First-principles data

1. GaN(10-10), with one F on each top Ga and one H on each top N, etch step *GaF + *NH + HF(g) → *GaF-F + *NH-H (HF splitting its H-F bond over GaF and NH), 0.99 nm² cell: r2SCAN+rVV10 d(Ga–F) of the new bond in the product 1.83 Å, d(N–H) of the new bond in the product 1.03 Å